Computed values

formula & space group & theory & average of the 4 shortest interatomic distances from the Te site [angstrom] \\
\hline
MgCdZn$_{2}$Te$_{4}$ & Pm, no. 6 & DFT (PBE) & 2.756 \\
Cu2SnTe3 & Cc & DFT (PBE) & 2.689 \\